Simulation summary

PBE+D3(BJ) predicts that HfSiSe in P4/nmm has a density of 8.968 g/cm³, a mean distance to the nearest neighbour of 2.660 Å, a lattice constant a of 3.571 Å, a lattice constant c of 8.294 Å and a mean distance from the Se site to its 4 nearest neighbours of 2.727 Å. When HfSiSe (P4/nmm) is measured, the density is 8.65 g/cm³ (tetragonal, X-ray density) and a = 3.63, c = 8.32 Å (tetragonal).

PBEsol gives Ga<sub>2</sub>AlSb<sub>3</sub> in Cm a density of 5.106 g/cm³, a mean distance to the nearest neighbour of 2.649 Å, a lattice constant a of 22.45 Å, a lattice constant b of 4.326 Å, a lattice constant c of 7.123 Å and a β of the conventional cell of 90.00 °.

PBEsol gives GaAlCO in P63mc a density of 4.902 g/cm³, a mean distance to the nearest neighbour of 1.930 Å, a lattice constant a of 3.120 Å, a lattice constant c of 10.02 Å and a mean distance from the Ga site to its 6 nearest neighbours of 2.153 Å.

PBEsol gives ordered Hf<sub>0.5</sub>Zr<sub>0.5</sub>O<sub>2</sub> in Cmmm a density of 7.368 g/cm³, a mean distance to the nearest neighbour of 2.080 Å, a lattice constant a of 6.827 Å, a lattice constant b of 6.842 Å, a lattice constant c of 3.220 Å and a shortest distance from Zr to another atom of 2.094 Å.